With r²SCAN, we obtain for HfPt6Sb (P4/mmm) an interband ε_2 at 3 eV of 22 and an interband ε_2 at 5 eV of 11.